Simulation summary

HfGeO4 [#65], neutral Ge vacancy, 24-atom cell
functional: PBE0@PBE
calculated widest gap near the Fermi level: 2.921 eV
calculated gap between filled and empty levels: 1.939 eV
net spin moment of the cell: 3.996 μB
largest spin moment on one atom: 0.604 μB